Computed values

Pt7In (space group Fm-3m)
functional: HSE06
theoretical band gap: 0.00 eV

MgTe (space group R-3m), under biaxial strain of +1% in the (0001) plane, other dimensions fixed
functional: r²SCAN+D3(BJ)
lowest optical phonon at the zone centre (negative if imaginary): 62.76 cm⁻¹

spinel Ge2SiN4
functional: PBEsol
lowest optical phonon at the zone centre (negative if imaginary): 143.9 cm⁻¹
mean lattice thermal conductivity at 300 K: 49.15 W/(m K)
mean lattice thermal conductivity at 300 K with a single isotope of each element: 52.28 W/(m K)

Ca2AlIn3O8 (space group Pm)
functional: HSE06
theoretical band gap: 4.00 eV

KH2SI (space group Pmma)
functional: PET-OMat-S (machine-learned potential)
remark: without LO-TO splitting
top optical phonon: 2461 cm⁻¹

CsCl2 (space group C2/m)
functional: r2SCAN
remark: without LO-TO splitting
top optical phonon: 341 cm⁻¹

MoAs (space group P-6m2)
functional: PET-OMAD-S (machine-learned potential)
volume: 15.7 Å³ per atom

VNa2KO4 (space group I-42m), pressurized to 2.5 GPa
functional: vdW-DF3-opt2
theoretical smallest direct gap: 3.817 eV

Ni2ScP2 (space group P-3m1)
functional: PET-OMat-S (machine-learned potential)
elastic constant C44: 52.90 GPa
Poisson's ratio (Hill average): 0.324
longitudinal speed of sound in a polycrystal: 6.291 km/s
transverse speed of sound in a polycrystal: 3.213 km/s
elastic Debye temperature: 439.7 K

BaSrMg2 (space group P4/mmm)
functional: PBEsol
theoretical band gap: 0.00 eV

InZnAuTi (space group F-43m)
functional: r²SCAN+rVV10
volume: 17.3 Å³ per atom

Ni8V3Nb (space group Immm), (001) biaxial strain, ε = -0.5%
functional: r2SCAN
longest distance from Nb to its first shell of neighbours: 2.581 Å
strain normal to the (001) plane: 0.324 %